crystal, space group, method, mean atomic volume [Å³ per atom]
Ti3ZrO, "Pm-3m, No. 221", DFT-LDA, 14.3